Computed values

According to PBEsol at r²SCAN's lattice, C on O's site next to S on O's site in monoclinic HfO2 (P21/c) (charge -2, at a 4-fold site of O and a 3-fold site of O, C1 symmetry, local vibrational mode: the only one) (remark: its lab check passed, but had no case like this; may lie within the host's longitudinal optical band) has a ν_harm of 846 1/cm.
At the r2SCAN level, B on Si's site next to a vacancy of Si in zinc-blende SiGe (F-43m) (an ordered alloy, charge -1, Cs symmetry, local vibrational mode: the highest of 3, mainly a stretch of Ge-B) (remark: a nearby empty level may soften the modes too much; another spin is lower in r2SCAN) shows a ν_harm of 566 1/cm, a harmonic frequency calculated in the 64-atom host supercell with one k-point of 561 1/cm and a harmonic vibrational frequency with the defect's ¹¹B replaced by ¹⁰B of 592 1/cm.
At the PBEsol level, the band of the bend of CH bonded to two C and Hf (the 4th highest in wavenumber of 5 such; 2 modes per cell) at the reacting site before the step O-Hf(C5H5)(NMe2)2* → O-HfH(C5H5)(NMe2)* + MeN=CH2 (earlier: HfCp(NMe2)3 binds at O-H and loses NMe2 as HNMe2) on Q³ α-cristobalite SiO2(101) surface (4.9 SiOH nm⁻²) (cell area 1.6 nm²) (remark: such values missed their lab check in r2SCAN+rVV10) shows an intensity-weighted harmonic frequency ΣI_iω_i/ΣI_i of 878 1/cm.
According to r²SCAN+rVV10, the band of the antisymmetric As-H stretch of AsH2 bonded to Ge (one mode per cell) at the reacting site after the step AsH3(g) → AsH2* + H* (at the two atoms of one dimer (bare Ge and bare Ge)) on otherwise H-covered Si(001)-2×1 (2.4 nm² cell) (remark: the product may have lower forms) has a ν̃_harm of 2166 1/cm, a Morse estimate of the anharmonic vibrational wave number of 2089 1/cm and a ν̃_harm with H replaced by ²H of 1543 1/cm.
At the ωB97X-D3(BJ) level, gaseous Si(NH2)⁺ (singlet, cation of: amidosilicon) shows an ω_1 (harmonic, 6 modes in ascending order) of 570 1/cm, an ω_2 (harmonic, 6 modes in ascending order) of 664 1/cm, an ω_3 (harmonic, 6 modes in ascending order) of 1000 1/cm, an ω_4 (harmonic, 6 modes in ascending order) of 1548 1/cm, an ω_5 (harmonic, 6 modes in ascending order) of 3490 1/cm and an ω_6 (harmonic, 6 modes in ascending order) of 3566 1/cm.
According to r²SCAN+rVV10, the band of the symmetric C-H stretch of CH3 bonded to C (mixed with the symmetric C-H stretch of CH2 bonded to two C; one mode per cell) at the reacting site after the step N-H* + Si(nPr)Cl3 → N-Si(nPr)Cl2* + HCl on β-Si3N4(0001) with 6.0 NH2 and 6.0 NH per nm² (1.5 nm² cell) (remark: such values missed their lab check in r2SCAN+rVV10; the product may have lower forms) has a ν̃_harm of 3011 1/cm, a Morse estimate of the anharmonic vibrational wave number of 2882 1/cm and a ν̃_harm with H replaced by ²H of 2163 1/cm.
According to r2SCAN, the hydrogen-gallium pair (H_{i}–Ga_{Hf}) in ordered Hf0.5Zr0.5O2 (Pc, No. 7) (polar orthorhombic phase, Hf and Zr in alternate (001) planes, charge -2, C1 symmetry, local vibrational mode: the highest of 3) (remark: the structure may be metastable in r2SCAN) has a ν_harm of 1532 1/cm and a harmonic vibrational frequency of the deuterated defect (H → D) of 1095 1/cm.
At the HSE06 level, the hydrogen-chlorine pair (H_{i}–Cl_{S}) in 2H-MoS2 (P6_3/mmc, No. 194) (2H polytype, at the measured lattice, charge 0, Cs symmetry, local vibrational mode: the 3rd highest of 5, a bend or wag of H across its bonds to Mo and Cl) shows a ν_harm of 672 1/cm.
At the r²SCAN+rVV10 level, the band of the O-H stretch of hydrogen-bonded OH bonded to two Al (the higher in wavenumber of 2 such; one mode per cell) at the reacting site after the step O-H* + SiMe3(NMe2) → O-SiMe3* + HNMe2 on hydroxylated α-Al2O3(0001), with 15.3 bridging OH per nm² (1.4 nm² cell) (remark: such values missed their lab check in r2SCAN+rVV10; the product may have lower forms) shows a ν̃_harm of 3779 1/cm and a ν̃_harm with H replaced by ²H of 2752 1/cm.
According to r²SCAN+rVV10, the band of the O-H stretch of OH bonded to Zr (3 modes per cell) on hydroxylated (-111) face of monoclinic-phase ZrO2 with singly coordinated OH at 2.3 nm⁻², bridging OH at 2.3 nm⁻² and molecular H2O at 2.3 nm⁻² (cell area 1.3 nm²) (remark: such values missed their lab check in r2SCAN+rVV10) has an intensity-weighted harmonic frequency ΣI_iω_i/ΣI_i of 3793 1/cm, a Morse estimate of the anharmonic vibrational wave number of 3606 1/cm and a ν̃_harm with H replaced by ²H of 2760 1/cm.
At the rev-vdW-DF2 level, the band of the antisymmetric Hf-N stretch of N bonded to two C and Hf (mixed with the rock of CH3 bonded to N; 2 modes per cell) at the reacting site after the step Ge-H* + Hf(NMe2)4 → Ge-Hf(NMe2)3* + HNMe2 on Ge(100)-(2×1), with one H on each dimer atom (1.3 nm² cell) (remark: the product may have lower forms) shows an intensity-weighted harmonic frequency ΣI_iω_i/ΣI_i of 532 1/cm.
According to ωB97X-D3(BJ), gaseous Mn(CO) (name: carbonylmanganese) has an ω_1 (harmonic, 3 modes in ascending order) of 22 1/cm, an ω_2 (harmonic, 3 modes in ascending order) of 48 1/cm and an ω_3 (harmonic, 3 modes in ascending order) of 2238 1/cm.
At the ωB97X-D3(BJ) level, gaseous Mn(OH)⁻ (sextet, anion of: hydroxomanganese) shows an ω_1 (harmonic, 3 modes in ascending order) of 443 1/cm, an ω_2 (harmonic, 3 modes in ascending order) of 501 1/cm and an ω_3 (harmonic, 3 modes in ascending order) of 3884 1/cm.
At the HSE06 at r²SCAN's lattice level, a carbon interstitial defect in beta-Ga2O3 (charge +4, Cs symmetry, local vibrational mode: the highest of 4 found about its light atoms, mainly a stretch of O-C) (remark: its lab check passed, but had no case like this; further local modes may be missing) shows a ν_harm of 1480 1/cm.
At the ωB97X-D3(BJ) level, gaseous CoHCl2⁺ (quartet, rearranged, cation of: dichlorohydridocobalt) shows an ω_1 (harmonic, 6 modes in ascending order) of 37 1/cm, an ω_2 (harmonic, 6 modes in ascending order) of 72 1/cm, an ω_3 (harmonic, 6 modes in ascending order) of 252 1/cm, an ω_4 (harmonic, 6 modes in ascending order) of 509 1/cm, an ω_5 (harmonic, 6 modes in ascending order) of 591 1/cm and an ω_6 (harmonic, 6 modes in ascending order) of 2891 1/cm.
According to rev-vdW-DF2, the band of the antisymmetric deformation of CH3 bonded to three Ru (the lower in wavenumber of 2 such; one mode per cell) at the reacting site before the step Me* + H* → CH4 (earlier: CH4 dissociates at a bond to H) on Ru(0001) (clean) (cell area 1.0 nm²) (remark: such values missed their lab check in r2SCAN+rVV10) has a ν̃_harm of 1253 1/cm.
According to ωB97X-D3(BJ), gaseous FeBr2 (name: iron dibromide) has an ω_1 (harmonic, 4 modes in ascending order) of 65 1/cm, an ω_2 (harmonic, 4 modes in ascending order) of 65 1/cm, an ω_3 (harmonic, 4 modes in ascending order) of 218 1/cm and an ω_4 (harmonic, 4 modes in ascending order) of 409 1/cm.
According to PBEsol at r²SCAN's lattice, the hydrogen-hydrogen pair (H_{i}–H_{i}) in diamond (C) (charge 0, C3v symmetry, local vibrational mode: the 3rd highest of 3, a bend or wag of H across its bond to C, 2-fold degenerate) has a ν_harm of 1821 1/cm.
At the r2SCAN level, the vacancy-aluminum pair (V_{Zn}–Al_{Ga}) in InGaZnO4 (P2/m, No. 10) (Ga and Zn ordered in rows, charge -2, C1 symmetry, local vibrational mode: the only one found about its light atoms, mainly a stretch of O-Al) (remark: its lab check passed, but had no case like this) shows a ν_harm of 802 1/cm and a ¹⁸O-labelled mode wavenumber in the harmonic approximation (label replacing one ¹⁶O at 1.77 Å from the Al of the defect) of 770 1/cm.
At the PBEsol at r²SCAN's lattice level, the vacancy-nitrogen pair (V_{As}–N_{As}) in zinc-blende GaAs (charge -1, C1 symmetry, local vibrational mode: the 2nd highest of 3) shows a harmonic frequency calculated in the 64-atom host supercell with one k-point of 434 1/cm.
At the r2SCAN level, the hydrogen-nitrogen pair (H_{i}–N_{O}) in cubic In2O3 (charge 0, C1 symmetry, local vibrational mode: the 2nd highest of 4, a bend or wag of H across its bond to N) shows a ν_harm of 1012 1/cm and a harmonic vibrational frequency of the deuterated defect (H → D) of 724 1/cm.
At the ωB97X-D3(BJ) level, gaseous W(NO)⁺ (quintet, cation of: nitrosyltungsten) (remark: a ground state's spin is unsure) shows an ω_1 (harmonic, 4 modes in ascending order) of 348 1/cm, an ω_2 (harmonic, 4 modes in ascending order) of 357 1/cm, an ω_3 (harmonic, 4 modes in ascending order) of 527 1/cm and an ω_4 (harmonic, 4 modes in ascending order) of 1772 1/cm.
According to r²SCAN+rVV10, the band of the bend of SiH bonded to two Cl and Si (the higher in wavenumber of 2 such; one mode per cell) at the reacting site after the step SiH2Cl2(g) → SiHCl2* + H* (at the two atoms of one dimer (bare Si and bare Si)) on clean Si0.75Ge0.25(001)-2×1 (cell area 2.4 nm²) (remark: the product may have lower forms) has a ν̃_harm of 779 1/cm.
At the ωB97X-D3(BJ) level, gaseous NbO2F⁺ (doublet, cation of: fluorodioxoniobium) shows an ω_1 (harmonic, 6 modes in ascending order) of 178 1/cm, an ω_2 (harmonic, 6 modes in ascending order) of 215 1/cm, an ω_3 (harmonic, 6 modes in ascending order) of 250 1/cm, an ω_4 (harmonic, 6 modes in ascending order) of 659 1/cm, an ω_5 (harmonic, 6 modes in ascending order) of 775 1/cm and an ω_6 (harmonic, 6 modes in ascending order) of 1076 1/cm.